Computed values

GeMn4P3Sr2 [No. 123] by r2SCAN => net spin moment 0.00 Bohr magnetons per atom
BaRh2Sb2 [No. 139] by r2SCAN => net spin moment 0.00 Bohr magnetons per atom
MnO6Re2 [No. 12] by r2SCAN+U (remark: the magnetic order is undecided) => net spin moment 0.56 Bohr magnetons per atom
Re2P [Pnma] by PBE => net spin moment 0.00 Bohr magnetons per atom
AgCaF6K [No. 148] by r2SCAN => net spin moment 0.00 Bohr magnetons per atom
AlCrLaS4 [No. 140] by r2SCAN+rVV10 => net spin moment 0.00 Bohr magnetons per atom
vacancy-ordered double perovskite cesium palladium(IV) bromide [No. 225] by rev-vdW-DF2 => net spin moment 0.00 Bohr magnetons per atom
Cl6Cs2CuFe [No. 139] by r2SCAN+U+rVV10 => net spin moment 0.00 Bohr magnetons per atom
Hf2Ni2Os3Ti3 [No. 63] by r2SCAN => net spin moment 0.00 Bohr magnetons per atom
Ba2F12Rb2V3 [No. 148] by r2SCAN+rVV10 (remark: the magnetic order is undecided) => net spin moment 0.16 Bohr magnetons per atom
Ba3Cu3LaNiO8 [No. 15] by r2SCAN => net spin moment 0.00 Bohr magnetons per atom
I6TcV [No. 146] by r2SCAN+rVV10 => net spin moment 0.00 Bohr magnetons per atom
CoNiPS3 [No. 31] by r2SCAN+rVV10 => net spin moment 0.00 Bohr magnetons per atom
Pt3Th7 [No. 186] by r2SCAN => net spin moment 0.00 Bohr magnetons per atom
YCu4Cd [F-43m] by r2SCAN => net spin moment 0.00 Bohr magnetons per atom
Ba3In2O4Te2 [No. 38] by r2SCAN+rVV10 => net spin moment 0.00 Bohr magnetons per atom